DFT results

rev-vdW-DF2 predicts that 3C-SiC [F-43m] (remark: doubtful: it includes the strain energy of another functional's geometry) has an energy relative to the R3m structure of -0.04 meV/atom.